{"compound": "caesium auride", "space_group": "Fm3̄m, cubic", "method": "DFT (PBEsol)", "theoretical smallest direct gap [eV]": 1.889}
{"compound": "dimagnesium titanate", "space_group": "C2/m, monoclinic", "method": "HSE06 hybrid DFT", "theoretical smallest direct gap [eV]": 4.407}
{"compound": "Bi₃SbSe₂Te₄", "space_group": "R3m, rhombohedral", "system": "uniaxial strain ε = +0.75% along [11̄00]", "method": "vdW-DF3-opt1", "theoretical smallest direct gap [eV]": 0.457}
{"compound": "ordered Mg₀.₂₅Zn₀.₇₅S₀.₅Se₀.₅", "space_group": "R3m, rhombohedral", "method": "CAM-B3LYP+SOC", "theoretical smallest direct gap [eV]": 5.116}